Simulation summary

r²SCAN+rVV10 predicts that a Re atom occupying an Al lattice site (Re$_\text{Al}$) in In$_3$AlAs$_4$ (P$\bar{4}$3m, No. 215) (ordered alloy) has a net atomic charge of Re from Bader analysis, defect charge state +2 of 0.57 e, a net atomic charge of Re from Bader analysis, defect charge state +1 of 0.51 e and a net atomic charge of Re from Bader analysis, defect charge state 0 of 0.43 e.